Compound; Space group; Case; Functional; Result
indium monoselenide; -; atomically thin sheet; LDA; EA 4.52 eV
monoclinic ScGaAl2O6 (scandium gallium aluminum oxide); Pm, No. 6; -; RPBE; m_h* (harmonic average over directions) 3.123 mₑ
trigonal Ge1 Sn1 V2; P3m1, No. 156; -; GGA-PBE; "density of states within about 0.2 eV of the Fermi energy 1.123 states/eV per atom; ⟨v_F⟩ 3.023 10⁵ m/s"
tetragonal Ge1 O2 Sn1; P4mm, No. 99; pressurized to 2 GPa; HSE03+SOC; calculated electronic band gap 0.75 eV